Simulation summary

Q: What does SevenNet-0 (machine-learned potential) give for NiAs2O6 [P-31m]?
A: The second-order elastic constant C44 is 42.18 GPa, the ν_VRH is 0.296, the polycrystalline longitudinal sound velocity is 6.407 km s⁻¹, the polycrystalline transverse sound velocity is 3.449 km s⁻¹ and the θ_D from the mean sound velocity is 527.9 K.

Task: estimate the PBE+D4 result for CuAgCl2 [P-4m2] (at 2 GPa).
Answer: calculated minimum direct energy gap 0.158 eV

Q: What does PW91 give for the Co-Ag-Zn compound CoAgZn₂ [P4/mmm] ((001) in-plane biaxial strain of -0.5%) (remark: without LO-TO splitting)?
A: The top zone-centre optical mode is 223 1/cm.

Q: What does PBEsol give for Ti₂N₂O [Cmc2₁] (+2% [100] uniaxial strain, lateral dimensions fixed)?
A: The total energy per atom referenced to zero strain is 3.577 meV per atom and the σ_uniaxial (tensile > 0) is 3.799 GPa.